Calculated properties

crystal; space group; theory; net spin moment [Bohr magnetons per atom]
Sn2SrICl5; Ama2, #40; r²SCAN+rVV10; 0.00